First-principles data

Formula & Space group & Case & Functional & Remark & Result \\
\hline
ScGaAl2O6 & R3 & neutral Al-on-Ga antisite, 40-atom cell, from the pure elements & rSCAN & doubtful: it includes the strain energy of another functional's geometry & energy of formation -2.97 eV \\
Ga$_{3}$AsP$_{2}$ & P2$_{1}$ & silicon at the gallium position (site 2 of 3), 1-in-12 replacement & PET-MAD-S 1.6 (machine-learned potential) & - & substitution energy 0.83 eV \\
(100)-oriented LaNi$_{2}$SnSi surface & I4mm & slab thickness = 8.5 Å & DFT (PBE) & - & electronic density of states near the Fermi level (within about 0.2 eV) 0.656 states/eV per atom \\
(100)-oriented tetragonal caesium superoxide surface & - & slab thickness = 11.2 Å & DFT (r2SCAN) & - & electronic density of states near the Fermi level (within about 0.2 eV) 2.268 states/eV per atom \\